DFT results

Formula	Space group	System	Functional	Result
triclinic Li₂CaMgBr₄Cl₂	No. 1	-2% uniaxial strain along [010]	DFT-PBEsol	energy relative to the unstrained cell 1.028 meV/atom; uniaxial stress, positive in tension -0.684 GPa
alpha-Co	No. 194	+2% uniaxial strain along [1-100]	EAM (force field)	energy relative to the unstrained cell 3.047 meV/atom; uniaxial stress, positive in tension 4.324 GPa
monoclinic ordered Ga₀.₆Al₀.₄As₀.₆P₀.₄	No. 8	+0.75% shear strain between [001] and [010]	MACE-MPA-0 (machine-learned potential)	energy relative to the unstrained cell 0.205 meV/atom; shear stress 0.392 GPa
monoclinic Ag₂CdGeSeTe₃	No. 8	+2% uniaxial strain along [100]	DFT-PBEsol	energy relative to the unstrained cell 1.399 meV/atom; uniaxial stress, positive in tension 0.753 GPa